Computed values

A Ru atom (in HORu; bonded to O, and to 3 O of the surface) of the adsorbed product of the step O-Ru(C5H5)* + H2O → O-Ru(OH)* + CpH (earlier: RuCp2 binds at O-H and loses Cp as CpH) on low-cristobalite SiO2 (101) facet terminated by single silanols at 4.9/nm² (adsorbed at an areal density of 0.61/nm²) was studied in r2SCAN+rVV10 (remark: another spin state is lower; the product may have lower forms), where its bond distance R(Ru–O) equals 1.93 Å, its d_min(Ru_ads–O_surf) equals 2.00 Å, its length of the longest bond from ruthenium to surface oxygen equals 2.15 Å and its perpendicular height above the outermost heavy atom of the adsorbate-free substrate equals -0.1 Å.
Within r2SCAN+rVV10, a surface Ru atom (bonded to O and 9 Ru, and to Ni of the adsorbate; 1.1 Å below the adsorbate-free surface's top heavy atom; one of 3 alike) beside intact adsorbed NiCp2 on Ru(0001)-(2×2) with 0.25 ML of O in hcp sites (adsorbed at an areal density of 0.99/nm²) (remark: partly dissociated, with a bond stretched by over 18%) is found to have a bond distance R(Ru–O) of 2.01 Å, a minimum Ru–Ru bond length of 2.52 Å, a Ru-Ru bond length (max) of 2.87 Å and a length of the Ru-Ni bond to the adsorbed species of 2.54 Å.